Calculated properties

With r²SCAN+rVV10 with HSE06 band edges, we obtain for the point defect Y_i in rhombohedral Y2Te3 in R-3m (remark: further charges may be stable) a (2+/3+) thermodynamic transition level above the valence band edge of 0.61 eV, a (2+/3+) thermodynamic transition level below the conduction band edge of 0.90 eV, a (+/2+) thermodynamic transition level above the valence band edge of 0.99 eV and a (+/2+) thermodynamic transition level below the conduction band edge of 0.52 eV. Calculations on the point defect O_Bi in monoclinic Y3BiO3 in C2/m with HSE yield a (0/+) thermodynamic transition level above the valence band edge of 0.22 eV, a (0/+) thermodynamic transition level below the conduction band edge of 0.49 eV, a (−/0) thermodynamic transition level above the valence band edge of 0.48 eV and a (−/0) thermodynamic transition level below the conduction band edge of 0.23 eV. Calculations on Mg on In's site next to P on In's site in zinc-blende InP in F-43m with HSE yield a (0/+) thermodynamic transition level above the valence band edge of 1.22 eV, a (0/+) thermodynamic transition level below the conduction band edge of 0.13 eV, a (−/0) thermodynamic transition level above the valence band edge of 1.30 eV and a (−/0) thermodynamic transition level below the conduction band edge of 0.05 eV. With r²SCAN with HSE06 band edges, we obtain for the point defect H_i in enstatite (MgSiO3) a (−/+) thermodynamic transition level above the valence band edge of 4.54 eV and a (−/+) thermodynamic transition level below the conduction band edge of 2.22 eV.